crystal	space group	functional	remark	formation energy [eV per atom]
ordered AgGa2.5Al0.5	I4/mmm	HSE06	doubtful: it includes the strain energy of another functional's geometry	0.08
MoPtNi2	I4/mmm	PBEsol	-	-0.16
ordered Mg0.2Cd0.8Te	R3m	PET-MAD-S 1.6 (machine-learned potential)	-	-0.68
PdMn3	Pm-3m	optB88-vdW	doubtful: it includes the strain energy of another functional's geometry	0.19